First-principles data

r²SCAN+D3(BJ) predicts that an isolated sheet of Ti2SbTe2 (R-3m, no. 166) (3 ML) has an electron work function of 4.83 eV.
DFT (r2SCAN) gives Hf substituting for Sc in ScPt2Ag (I4/mmm) (1 in 8) a substitution energy of 0.04 eV.
DFT (PBEsol) predicts that a substitutional Cd impurity at the In site (site 1 of 2) in Sc12CuIn3 (P4/mmm, no. 123) (1 of 6 replaced) has a cell length a of 4.439 Å, a unit-cell edge length c of 17.50 Å, a mean distance between the dopant and its 12 nearest neighbours of 3.145 Å and a lattice volume change on a per-atom basis of -0.139 %.
SevenNet-l3i5 (machine-learned potential) gives MgZnGeO4 (Imma, no. 74) a transverse sound velocity vt of the polycrystalline aggregate of 3.864 km s⁻¹ and a Debye characteristic temperature from elastic data of 584.6 K.
DFT (PBEsol) predicts that ZrPd2Cu (Pmmn, no. 59) has a formation energy from the elements of -0.62 eV per atom.
DFT (r2SCAN) gives Hf2Ti2NiPd (Pmn21, no. 31) an average distance between Pd and its 9 nearest neighbours of 2.780 Å.
DFT (r2SCAN) gives the (11-20) surface of BaReF6 (R-3m) (11.2 Å film) a calculated band gap of 2.17 eV.
PBEsol+D3(BJ) gives ordered Mg0.2Zn0.8Se0.2Te0.3S0.5 (Pm, no. 6) a CBM effective mass of 0.14 m_e.
PET-OMAD-S (machine-learned potential) predicts that a substitutional N impurity at the P site (next to 3 Nb and 3 Ta) in TaNbMoP3 (P3m1, no. 156) (1 of 12 replaced) has a substitution energy of 0.97 eV.
DFT (LDA) gives Co substituting for Ir in Ba2Ir3O9 (I23) (1 in 6) a density of electronic states g(E) within roughly 0.4 eV on either side of the Fermi level of 0.666 states/eV per atom, a spin polarisation of the electronic states near the Fermi level of -0.45 %, a total spin magnetic moment of the cell of 0.120 Bohr magnetons and a maximum local spin moment of 0.063 Bohr magnetons.
hybrid DFT (HSE06) predicts that a substitutional Zn impurity at the Ag site in La6AgGa (C2/m, no. 12) (1 of 4 replaced) has a substitution energy of -0.18 eV.
TASK gives the (10-11) surface of hexagonal diamond Si (P63/mmc) (13.2 Å film, hydrogen-capped) an EA of 3.42 eV.
mBEEF gives a substitutional Pb impurity at the Nb site in delta′-NbN (P63/mmc, no. 194) (1 of 18 replaced) (remark: doubtful: it includes the strain energy of another functional's geometry) a substitution energy of 6.54 eV.
DFT (r2SCAN) predicts that the (1 1 0) Mn5Fe2Ni3 surface (P4/mmm, no. 123) (6.0-Å-thick slab) has a density of electronic states g(E) within roughly 0.2 eV on either side of the Fermi level of 0.640 states/eV per atom, a spin polarisation of the electronic states near the Fermi level of -39.69 % and a maximum local spin moment of 3.942 Bohr magnetons.
SevenNet-0 (machine-learned potential) gives Ce2U2B3C5 (Pmm2, no. 25) an incompressibility of 147 GPa.
HSE06+D3 gives an isolated sheet of SiP (R3m, no. 160) (2 ML) a CBM effective mass of 0.24 m_e.
vdW-DF3-opt1 gives the (1 0 0) NbRu5 surface (Cmmm, no. 65) (5.7-Å-thick slab) (remark: doubtful: it includes the strain energy of another functional's geometry) a surface energy σ of 3.38 J m-2.
SG4 predicts that the (1 1 0) LaCu2 surface (I41/amd, no. 141) (12.7-Å-thick slab) (remark: doubtful: it includes the strain energy of another functional's geometry) has a surface energy σ of 1.10 J m-2.
DFT (r2SCAN) predicts that a substitutional Er impurity at the In site in zinc blende InP (F-43m, no. 216) (1 of 16 replaced) (remark: doubtful) has a substitution energy of -0.78 eV.
PBEsol+DMFT gives Mn4Co8SnPb3 (Pm-3m, no. 221) a highest long-lived on-site d-electron moment in the paramagnetic (PM) phase of 3.634 Bohr magnetons and a maximum short-time (τ = 0) d-shell moment of 3.765 Bohr magnetons.
DFT (PBEsol) predicts that a neutral Zr vacancy (site 1 of 2) in Zr3MoRu2Si3 (Cm, no. 8) (simulation box of 27 atoms) has a density of electronic states g(E) within roughly 0.4 eV on either side of the Fermi level of 0.583 states/eV per atom.
DD-r²SCANH predicts that a substitutional Se impurity at the O site (site 5 of 8) in ScAlNb2O8 (Cm, no. 8) (1 of 32 replaced) has a calculated widest DOS gap near the Fermi level EF of 3.677 eV and a calculated occupied-unoccupied gap of 3.677 eV.
r²SCAN+D3(BJ)-ATM predicts that a neutral S interstitial in HfSnS4 (C2/m) (36-atom cell, from the pure elements) has a ΔEf of 0.78 eV.
optPBE-vdW predicts that ordered InSe0.5S0.5 (P2/m, no. 10) (remark: doubtful) has a CBM effective mass of 0.29 m_e.